First-principles data

We ran r2SCAN meta-GGA on YRh2Zn3 (P6/mmm) and found that its volume is 16 Å³ per atom.
When CCaNi (P42/mmc, #131) is calculated with r2SCAN meta-GGA, the volume is 16 Å³ per atom.
We ran r2SCAN meta-GGA on ReZn6 (Fm-3m) and found that its volume is 15 Å³ per atom.
We ran r²SCAN+rVV10 on AgBiHgBr6 (R3) and found that its volume is 30 Å³ per atom.
We ran r2SCAN meta-GGA on Cu12Li18P13 (R3, #146) and found that its volume is 13 Å³ per atom.
When niobium triselenide (NbSe3) (P21/m, #11) is calculated with optB86b-vdW, the volume is 21 Å³ per atom.
We ran rev-vdW-DF2 on PS2Zr2 (P-3m1, #164) and found that its volume is 21 Å³ per atom.
We ran HSE06 hybrid DFT on AlLi5S4 (P21/m, #11) and found that its volume is 17 Å³ per atom.